Simulation summary

transition-state theory on ωB97M-V//r²SCAN+rVV10 with a CCSD(T) cluster correction predicts that the reaction N-H* + InMe3 → N-InMe2* + CH4 (first ligand exchange) on β-Si3N4(0001) with 6.0 NH2 and 6.0 NH per nm² (1.50 nm² cell) (remark: r2SCAN+rVV10 missed its lab check on barriers) has a log k (base 10, s⁻¹) referenced to the adsorbed state, T = 400 °C of 2.3.
transition-state theory on HSE06-D3(BJ)//r²SCAN+rVV10 predicts that the etch step *In + *PH + HF(g) + NH3(g) → *In-F + *PH-H + NH3(g) (HF splitting its H-F bond over In and PH, with NH3 as the proton's relay) on InP(100)-(2×2), ending in P dimers with one H each (cell area 1.39 nm²) (remark: not checked against measurements) has a common logarithm of the elementary-step rate constant in s⁻¹ at 25 °C, referenced to the adsorbed state of -2.4, a common logarithm of the elementary-step rate constant in s⁻¹ at 250 °C, referenced to the adsorbed state of 3.9 and a common logarithm of the elementary-step rate constant in s⁻¹ at 600 °C, referenced to the adsorbed state of 7.3.
transition-state theory on rev-vdW-DF2//r²SCAN+rVV10 predicts that the reaction SiH3CH3(g) → SiH2CH3* + H* (dissociative adsorption; SiH2CH3 goes to the Ge atom and H to the Si atom) at two bonded surface atoms (bare Si and bare Ge) on H-terminated Si(110) except at the reaction site (surface supercell of 1.25 nm²) (remark: r2SCAN+rVV10 missed its lab check on barriers) has a log k (base 10, s⁻¹) referenced to the adsorbed state, T = 800 °C of 10.0 and a log k (base 10, s⁻¹) referenced to the adsorbed state, T = 1000 °C of 10.4.
transition-state theory on HSE06-D3(BJ)//r²SCAN+rVV10 with a CCSD(T) cluster correction predicts that the reaction N-H* + SiCl4 → N-SiCl3* + HCl (first ligand exchange) on α-cristobalite SiO₂(101) surface with 4.9 NH₂/nm² (simulation cell of area 1.63 nm²) (remark: r2SCAN+rVV10 missed its lab check on barriers; the surface is metastable, as it has a lower form) has a decadic logarithm of the unimolecular rate constant (s⁻¹) for reaction of the adsorbed complex at 300 °C of 10.6 and a decadic logarithm of the unimolecular rate constant (s⁻¹) for reaction of the adsorbed complex at 400 °C of 11.0.
transition-state theory on HSE06-D3(BJ)//r²SCAN+rVV10 with a ωB97M-V cluster correction predicts that the reaction SnCl2(g) + H* → SnHCl2* (insertion in a surface bond) at a surface Si atom on H-terminated Si(110) (simulation cell of area 1.25 nm²) (remark: not checked against measurements) has a decadic logarithm of the unimolecular rate constant (s⁻¹) for reaction of the adsorbed complex at 800 °C of 4.4 and a decadic logarithm of the unimolecular rate constant (s⁻¹) for reaction of the adsorbed complex at 1000 °C of 5.7.
transition-state theory on ωB97M-V//r²SCAN+rVV10 gives the reaction O-TiCl3* + H2O → O-TiCl2(OH)* + HCl (co-reactant's ligand exchange; following O-H* + TiCl4 → O-TiCl3* + HCl; the grafted Ti is bonded to one O and one OH of the surface) on OH-terminated anatase TiO₂(001) with 4.7 terminal OH groups per nm² (surface supercell of 1.28 nm²) (remark: r2SCAN+rVV10 missed its lab check on barriers; a higher saddle may lie on the way; the barrier may be largely the molecule's release from another site) a log k (base 10, s⁻¹) referenced to the adsorbed state, T = 400 °C of 5.1.
transition-state theory on rev-vdW-DF2//r²SCAN+rVV10 gives the reaction Cl* + H* → HCl(g) (recombinative desorption) at the two atoms of one dimer (Si-Cl and C-H) on clean Si(001)-(2×1) apart from the reaction site (surface supercell of 2.36 nm²) (remark: r2SCAN+rVV10 missed its lab check on barriers; the products lie above the transition state) a log10[k(400 °C)/s⁻¹] of -6.0, a log10[k(600 °C)/s⁻¹] of -1.4, a log10[k(800 °C)/s⁻¹] of 1.5 and a log10[k(1000 °C)/s⁻¹] of 3.5.
transition-state theory on HSE06-D3(BJ)//r²SCAN+rVV10 predicts that the reaction N-H* + GaMe3 → N-GaMe2* + CH4 (first ligand exchange) on AlN(10-10), with one NH2 on each top Al and one H on each top N (0.93 nm² cell) (remark: r2SCAN+rVV10 missed its lab check on barriers) has a decadic logarithm of the unimolecular rate constant (s⁻¹) for reaction of the adsorbed complex at 100 °C of -5.0, a decadic logarithm of the unimolecular rate constant (s⁻¹) for reaction of the adsorbed complex at 200 °C of -1.2, a decadic logarithm of the unimolecular rate constant (s⁻¹) for reaction of the adsorbed complex at 300 °C of 1.3 and a decadic logarithm of the unimolecular rate constant (s⁻¹) for reaction of the adsorbed complex at 400 °C of 3.0.